First-principles data

Task: estimate the r²SCAN result for the (110) surface of Heusler TiPd2Sn [Fm-3m] (6.8 Å film).
Answer: mean distance to the nearest neighbour 2.712 Å, distance between the film's outermost nuclei 4.862 Å and shortest distance between two atoms 2.654 Å

Task: estimate the PBEsol result for P_{Sn} in ilmenite-type SnCaO3 (sublattice concentration 1/8).
Answer: substitution energy 1.22 eV

Q: What does PBEsol give for V_{Co} (q = 0) (next to 6 Co, 7 Ga and 1 Sn) in SnGa3Co4 [#166] (cell size N_atoms = 32) (remark: doubtful)?
A: The net spin moment of the cell is 4.742 μB.

Q: What does r²SCAN+rVV10 give for PtTl2Cl5Br [#107] (remark: doubtful)?
A: The hole mass (harmonic mean over directions) is 1.302 m_e.

Q: What does PBEsol give for a neutral W vacancy (site 2 of 6) in HfTiW14 [Cmmm] (32-atom cell)?
A: The density of states within about 0.4 eV of the Fermi level is 0.609 states/eV per atom.

Task: estimate the r²SCAN result for In_{Cd} (site 1 of 2) in ordered Cd0.5Zn0.5Se0.75Te0.25 [#160] (sublattice concentration 1/8).
Answer: lattice constant a 4.267 Å, lattice constant c 41.92 Å, mean distance from the doped site to its 4 nearest neighbours 2.677 Å and change in volume per atom 1.157 %

Task: estimate the rVV10 result for V_{Ge} (q = 0) (site 2 of 2) in SnGe2Te3 [#156] (24-atom cell, μi = μi(pure element)) (remark: doubtful).
Answer: formation energy 0.77 eV

Task: estimate the PBEsol result for a (110) slab of Pd3Se [#63] (4.5-Å-thick slab).
Answer: surface energy 1.25 J/m2

Task: estimate the MACE-MPA-0 (machine-learned potential) result for Al3Pt4Sc [#166].
Answer: shear modulus (Hill average) 35.59 GPa, Young's modulus (Hill average) 98.90 GPa, elastic constant C11 261.9 GPa, elastic constant C12 154.3 GPa, elastic constant C13 124.2 GPa and elastic constant C33 136.8 GPa

Task: estimate the r²SCAN result for the (010) surface of Sn2Se3 [Pnma] (8.0 Å film).
Answer: surface energy 0.22 J/m2

Q: What does r²SCAN give for a (10-10) slab of Nb2Ta6Ti [#164] (8.0-Å-thick slab)?
A: The surface energy is 2.74 J/m2.

Task: estimate the r²SCAN result for a (11-20) slab of AlW2 [#164] (6.6-Å-thick slab).
Answer: work function 4.86 eV

Q: What does r²SCAN give for YInSe2 [R-3m]?
A: The bulk modulus is 41 GPa.

Task: estimate the r²SCAN+rVV10 result for tetradymite-type Sb2SeTe2 (remark: doubtful).
Answer: calculated gap between filled and empty levels 0.144 eV

Q: What does PET-OMAD-S+D3(BJ) (machine-learned potential) give for Ir2TaYSb2 [#31]?
A: The volume is 20.5 Å³/atom.

Q: What does PBEsol give for Pb substituting for Mg (next to 3 Mg, 3 Sn and 8 Y) in Mg3Y4Sn [R-3m] (1 in 12)?
A: The density of states within about 0.4 eV of the Fermi level is 0.767 states/eV per atom.

Task: estimate the PBEsol result for TiNb2V [F-43m].
Answer: volume 16.1 Å³/atom

Q: What does r²SCAN+SOC give for FeTaAs [#62]?
A: The density of states within about 0.4 eV of the Fermi level is 0.469 states/eV per atom.

Q: What does PBEsol give for Pd7Cu2 [C2/m]?
A: The density of states within about 0.4 eV of the Fermi level is 1.288 states/eV per atom, the shear modulus (Hill average) is 59.57 GPa, the Young's modulus (Hill average) is 162.3 GPa, the Poisson's ratio (Hill average) is 0.362, the longitudinal speed of sound in a polycrystal is 4.881 km/s and the transverse speed of sound in a polycrystal is 2.268 km/s.

Task: estimate the PET-OMAD-S (machine-learned potential) result for LaAuIn [Pnma].
Answer: shear modulus (Hill average) 26.81 GPa, Young's modulus (Hill average) 71.85 GPa, Poisson's ratio (Hill average) 0.340, longitudinal speed of sound in a polycrystal 3.305 km/s, transverse speed of sound in a polycrystal 1.628 km/s and elastic Debye temperature 187.0 K

Q: What does HSE12 give for Nb4GaC2P [P-6m2]?
A: The density of states within about 0.4 eV of the Fermi level is 0.284 states/eV per atom.

Task: estimate the PBEsol+SOC result for Ag_{Mg} in gamma-Mg2GeO4 (sublattice concentration 1/16).
Answer: net spin moment of the cell 0.996 μB, largest spin moment on one atom 0.406 μB and largest orbital moment on one atom, in size 0.126 μB

Task: estimate the r²SCAN+SOC result for V_{Nb} (q = 0) (site 2 of 2) in Nb2ZrN3 [#155] (cell size N_atoms = 48).
Answer: density of states within about 0.4 eV of the Fermi level 0.309 states/eV per atom

Q: What does r²SCAN give for V_{Nb} (q = 0) in Rh6NbZr [#194] (cell size N_atoms = 48)?
A: The density of states within about 0.4 eV of the Fermi level is 0.868 states/eV per atom.

Q: What does r²SCAN give for a (110) film of AlCo2Si (film thickness ~8 Å, plane indexed on the ordered lattice, Zn replacing the outermost Al atoms)?
A: The magnetic moment is 0.32 μB/atom.

Task: estimate the r²SCAN+SOC result for V2Ru2Ga [Cmcm].
Answer: formation energy -0.41 eV/atom

Q: What does r²SCAN+D3(BJ)-ATM give for In2ZnAg4 [#12]?
A: The volume is 19.0 Å³/atom.

Q: What does HSE06 give for ordered Ta0.25Nb1.75N3 [#6] (remark: doubtful: it includes the strain energy of another functional's geometry)?
A: The formation energy is -1.02 eV/atom.

Q: What does MACE-MPA-0 (machine-learned potential) give for Hg2Zn2S3Te [P3m1]?
A: The lowest optical phonon at the zone centre (negative if imaginary) is 21.39 cm⁻¹.

Q: What does TM give for ordered LaIn0.5Ga0.5O3 [#14] (remark: doubtful: it includes the strain energy of another functional's geometry)?
A: The formation energy is -2.75 eV/atom.

Q: What does r²SCAN give for P_{C} in TiSiC2 [#115] (12.5% P doping)?
A: The lattice constant a is 3.252 Å, the lattice constant c is 4.752 Å, the mean distance from the doped site to its 4 nearest neighbours is 2.281 Å and the change in volume per atom is 7.030 %.

Task: estimate the PET-OMat-S (machine-learned potential) result for CuFe4Hf5 [#123].
Answer: elastic constant C44 59.56 GPa, Poisson's ratio (Hill average) 0.304, longitudinal speed of sound in a polycrystal 4.414 km/s, transverse speed of sound in a polycrystal 2.342 km/s and elastic Debye temperature 311.1 K